Computed values

We ran DFT (r2SCAN) on TaZr3C2N2 in P-6m2, No. 187 (lattice parameters set to TaNb3C2N2 values) and found that its average nearest-neighbor distance is 2.207 Å and its mean bond length between the Zr site and its 6 nearest neighbours is 2.235 Å.
We ran DFT (r2SCAN) on SnPAsO6 in P312 (on the lattice of SnVAsO6) and found that its average nearest-neighbor distance is 1.813 Å and its mean bond length between the P site and its 6 nearest neighbours is 1.733 Å.
When RaPbSeO6 in P312 (on the lattice of RaPbTeO6) is calculated with DFT (r2SCAN), the average nearest-neighbor distance is 1.993 Å and the mean bond length between the Se site and its 6 nearest neighbours is 1.839 Å.
When HfMoSi2C4 in P3m1 (+2% biaxial strain in the (0001) plane, other dimensions held) is calculated with DFT (r2SCAN), the average nearest-neighbor distance is 1.960 Å, the shortest Si–neighbor distance in the first coordination shell is 1.851 Å and the largest Si–ligand distance in the first coordination shell is 1.996 Å.
When HfPtAl in P6_3/mmc, No. 194 (lattice parameters set to TiPtAl values) is calculated with DFT (r2SCAN), the average nearest-neighbor distance is 2.603 Å and the mean bond length between the Hf site and its 14 nearest neighbours is 2.862 Å.
When HfZrTi2Ni4Ge4 in Pm, No. 6 (applied [010]–[001] shear of +1.12%) is calculated with hybrid DFT (HSE06), the average nearest-neighbor distance is 2.422 Å, the shortest Zr–neighbor distance in the first coordination shell is 2.494 Å and the largest Zr–ligand distance in the first coordination shell is 2.534 Å.
We ran DFT (r2SCAN) on Ru5Ge in P-3m1, No. 164 (lattice parameters set to Fe5Ge values) and found that its average nearest-neighbor distance is 2.440 Å and its mean radius of the first coordination shell around the ruthenium site is 2.591 Å.
When ordered Ga0.5In0.5S in R3m, No. 160 (lattice parameters set to ScInS2 values) is calculated with hybrid DFT (HSE06), the average nearest-neighbor distance is 2.601 Å and the mean bond length between the Ga site and its 6 nearest neighbours is 2.535 Å.
We ran hybrid DFT (HSE06) on alpha-germanium telluride in R3m, No. 160 (uniaxial [1-100] strain of +1%, laterally clamped) and found that its average nearest-neighbor distance is 2.817 Å, its shortest Te–neighbor distance in the first coordination shell is 2.817 Å and its largest Te–ligand distance in the first coordination shell is 3.288 Å.
We ran DFT (r2SCAN) on Cu2Al2S3Te in C2, No. 5 ((100) biaxial strain, ε_∥ = +2.25%, ε_⊥ = 0) and found that its average nearest-neighbor distance is 2.352 Å, its shortest S–neighbor distance in the first coordination shell is 2.302 Å and its largest S–ligand distance in the first coordination shell is 2.404 Å.
When Fe2As2O7 in C2/m is calculated with DFT-PBEsol (remark: doubtful), the average nearest-neighbor distance is 1.796 Å, the lattice parameter b is 8.456 Å, the unit-cell parameter c is 5.034 Å and the mean bond length between the As site and its 4 nearest neighbours is 1.743 Å.
We ran DFT (r2SCAN) on ZnFe7N2 in I4/mmm, No. 139 and found that its average nearest-neighbor distance is 2.049 Å and its unit-cell parameter c is 7.937 Å.
We ran DFT (r2SCAN) on 4H-zinc sulfide (applied [1-100]–[11-20] shear of +2.25%) and found that its average nearest-neighbor distance is 2.330 Å, its shortest Zn–neighbor distance in the first coordination shell is 2.329 Å and its largest Zn–ligand distance in the first coordination shell is 2.339 Å.
When Mg2AlSi in Amm2, No. 38 (lattice parameters set to Mg2GaSi values) is calculated with DFT (r2SCAN), the average nearest-neighbor distance is 2.583 Å and the mean bond length between the Al site and its 9 nearest neighbours is 2.781 Å.
We ran DFT (r2SCAN) on Ga2AlAsSb2 in Imm2 (on the lattice of Ga2AlPSb2) and found that its average nearest-neighbor distance is 2.497 Å and its mean bond length between the As site and its 4 nearest neighbours is 2.454 Å.
We ran DFT (r2SCAN) on Zr2Mo in C2/m, No. 12 (lattice parameters set to Ti2Mo values) and found that its average nearest-neighbor distance is 2.595 Å and its mean bond length between the Zr site and its 14 nearest neighbours is 2.968 Å.
We ran DFT-PBEsol on CaMo2O5 in Pmmn, No. 59 (lattice parameters set to CaV2O5 values) and found that its average nearest-neighbor distance is 1.914 Å and its mean radius of the first coordination shell around the molybdenum site is 1.768 Å.
We ran DFT (r2SCAN) on CaAl2Ga4 in I4/mmm, No. 139 (lattice parameters set to CaMg2Ga4 values) and found that its average nearest-neighbor distance is 2.791 Å and its mean bond length between the Al site and its 10 nearest neighbours is 2.900 Å.
When RbK3S2 in P-4m2 (on the lattice of CsK3S2) is calculated with hybrid DFT (HSE06), the average nearest-neighbor distance is 3.300 Å and the mean bond length between the Rb site and its 4 nearest neighbours is 3.337 Å.
When Cd4Cu4As3P in I4mm, No. 107 (lattice parameters set to Mg4Cu4As3P values) is calculated with DFT-PBEsol, the average nearest-neighbor distance is 2.504 Å and the mean bond length between the Cd site and its 9 nearest neighbours is 2.804 Å.
When Lu2ZrRh in P4/mmm, No. 123 (lattice parameters set to Hf2ZrRh values) is calculated with DFT (r2SCAN), the average nearest-neighbor distance is 2.884 Å and the mean bond length between the Lu site and its 13 nearest neighbours is 3.076 Å.
When Li2ScBiTe4 in P2/m, No. 10 (lattice parameters set to Li2YBiTe4 values) is calculated with hybrid DFT (HSE06), the average nearest-neighbor distance is 3.026 Å and the mean bond length between the Sc site and its 6 nearest neighbours is 2.988 Å.
We ran DFT (r2SCAN) on Zr2Pt2GeSn in R3m, No. 160 (lattice parameters set to Ti2Pt2GeSn values) and found that its average nearest-neighbor distance is 2.593 Å and its mean radius of the first coordination shell around the zirconium site is 2.803 Å.
When GaAlSe3 in R32 (on the lattice of GaAlS3) is calculated with DFT (r2SCAN), the average nearest-neighbor distance is 2.383 Å and the mean bond length between the Se site and its 4 nearest neighbours is 2.440 Å.
When Nb2IrPt5 in I4/mmm, No. 139 (uniaxial [100] strain of -3%, laterally clamped) is calculated with DFT (r2SCAN), the average nearest-neighbor distance is 2.700 Å, the shortest Ir–neighbor distance in the first coordination shell is 2.700 Å and the largest Ir–ligand distance in the first coordination shell is 2.789 Å.
When VTiSiC3 in P3m1, No. 156 (applied [11-20]–[1-100] shear of +1.2%) is calculated with DFT (r2SCAN), the average nearest-neighbor distance is 1.922 Å, the shortest Ti–neighbor distance in the first coordination shell is 1.999 Å and the largest Ti–ligand distance in the first coordination shell is 2.111 Å.
When AlSiSe in R-3m, No. 166 (lattice parameters set to AlSiS values) is calculated with rev-vdW-DF2, the average nearest-neighbor distance is 2.380 Å and the mean bond length between the Se site and its 3 nearest neighbours is 2.433 Å.
When Mg3Cu3In in R-3m, No. 166 (lattice parameters set to Mg3Rh3In values) is calculated with DFT (r2SCAN), the average nearest-neighbor distance is 2.683 Å and the mean bond length between the Cu site and its 8 nearest neighbours is 2.691 Å.
We ran DFT (r2SCAN) on Ti2WCu in P4/mmm (on the lattice of Ti2WAl) and found that its average nearest-neighbor distance is 2.746 Å and its mean bond length between the Cu site and its 14 nearest neighbours is 2.953 Å.
We ran DFT (r2SCAN) on Mg6Al2N in Fm-3m, No. 225 (lattice parameters set to Mg6In2N values) and found that its average nearest-neighbor distance is 2.370 Å and its mean bond length between the Al site and its 12 nearest neighbours is 3.124 Å.
When zirconia in P4_2/nmc, No. 137 (uniaxial [100] strain of +3%, laterally clamped) is calculated with DFT (r2SCAN), the average nearest-neighbor distance is 2.085 Å, the shortest Zr–neighbor distance in the first coordination shell is 2.075 Å and the largest Zr–ligand distance in the first coordination shell is 2.105 Å.
We ran DFT (r2SCAN) on stannite-type Cu2CdGeTe4 (uniaxial [001] strain of +1.6%, laterally clamped) and found that its average nearest-neighbor distance is 2.627 Å, its shortest Cu–neighbor distance in the first coordination shell is 2.586 Å and its largest Cu–ligand distance in the first coordination shell is 2.586 Å.